First-principles data

formula, space group, system, method, remark, result
trigonal HfSnSSe₃, P3m1, "biaxial ε∥ = +2%, (0001) plane", TPSS, -, calculated VBM–CBM gap 0.53 eV
AsAlNSb, P3m1, on the lattice of InAlNSb, PBEsol, doubtful, Fermi velocity averaged over the Fermi surface 7.265 10⁵ m/s
tetragonal PdFe₂CoNi₈ intermetallic, P4/mmm, -, MACE-MPA-0 (machine-learned potential), -, incompressibility 204 GPa
cubic CuAl intermetallic, Pm-3m, -, r2SCAN, -, N(E) within ~0.2 eV of EF 0.290 states/eV per atom
CrTiNbN3, P-3m1, -, LDA, doubtful: it includes the strain energy of another functional's geometry, ΔHf -1.41 eV per atom
orthorhombic MnFe₂CoNi₈ intermetallic, Pmm2, -, PET-OMat-S (machine-learned potential), -, volume 11.1 A^3/atom
copper tungsten sulfide Cu₂WS₄, -, "sheet, ΔL/L0 = +4% along the in-plane direction orthogonal to a shortest lattice vector, other dimensions clamped", HSE06, -, calculated direct band gap 2.846 eV
rhombohedral cadmium tin oxide CdSnO₃, R32, uniaxial strain ε = +0.75% along [1-100], PBEsol, -, ΔE vs. the undeformed cell 0.262 meV atom⁻¹; σ_uniaxial (tensile > 0) 0.972 GPa
monoclinic K₆BiSbO₈, P2, -, PBEsol, -, crystallographic density Dx 4.304 g/cm^3; ⟨dNN⟩ 2.256 angstrom; unit-cell edge length a 5.835 angstrom; b-axis length 7.381 angstrom; cell parameter along the c axis 6.561 angstrom; lattice parameter β (conventional cell) 108.8 deg
rhombohedral Pb₄CdSeTe₄, R3m, -, GFN1-xTB (tight binding), -, incompressibility 74 GPa
trigonal Mg₂Zn₂S₃Se, P3m1, -, HSE06@PBE, -, calculated VBM–CBM gap 3.04 eV
rhombohedral Li₈GeO₆, R-3, -, SevenNet-l3i5 (machine-learned potential), without LO-TO splitting, highest phonon wavenumber at q = 0 (without LO–TO splitting) 616 cm^-1
tetragonal V₂CN, P4/mmm, "biaxial ε∥ = -2.4%, (110) plane", PET-OMat-S (machine-learned potential), without LO-TO splitting, highest phonon wavenumber at q = 0 (without LO–TO splitting) 681 cm^-1
monoclinic cadmium manganese zinc oxide Cd₂MnZnO₄, Cm, -, PBE, -, ⟨d⟩ from the O site to its 4 NNs 2.133 angstrom
trigonal AlBN₂, P3m1, -, PBEsol, -, hole effective mass mh* harmonically averaged over directions 0.831 m_0
hexagonal Mn₃Co₃AsSbP, P-6, P = 2.5 GPa, PBE, -, volume 13.0 A^3/atom
VCr2Sn, Fm-3m, -, SevenNet-0 (machine-learned potential), -, longitudinal sound velocity vl (polycrystalline) 4.890 km/s; isotropic aggregate VS 0.953 km/s; Debye temperature from elastic constants 134.2 K
hexagonal SiGe, P6₃/mmc, -, GFN1-xTB (tight binding), -, frequency of the lowest Γ-point optical mode (negative values denote imaginary frequencies) 63.79 cm^-1
tetragonal CsRbFCl, P4mm, "uniaxial ε_[110] = +1.5%, ε⊥ = 0", SevenNet-l3i5 (machine-learned potential), -, ΔE vs. the undeformed cell 0.696 meV atom⁻¹; σ_uniaxial (tensile > 0) 0.404 GPa
GaAlN2, P3m1, -0.5% biaxial strain in the (0001) plane, PBE, -, unit-cell edge length a 3.157 angstrom; cell parameter along the c axis 5.159 angstrom; crystallographic density Dx 4.650 g/cm^3; ⟨dNN⟩ 1.919 angstrom; shortest center-to-vertex distance in the Ga coordination polyhedron 1.947 angstrom; distance from gallium to the furthest atom in its first coordination sphere 1.983 angstrom
1T-TaSe₂, -, -, rVV10, -, N(E) within ~0.2 eV of EF 0.557 states/eV per atom; modulus of rigidity (Hill average) 27.30 GPa; Hill-averaged Young's modulus 67.60 GPa; C11 127.5 GPa; C12 24.17 GPa; C13 16.72 GPa
Zn2SnGeN4, Pc, -0.75% uniaxial strain along [001], PBE, -, calculated direct band gap 0.668 eV
trigonal Bi₂TeSe, P3m1, -, revTPSS, doubtful: it includes the strain energy of another functional's geometry, ΔHf -0.27 eV per atom
LiMnSnO4, Pmc21, no spin, PBEsol, -, calculated VBM–CBM gap 0.00 eV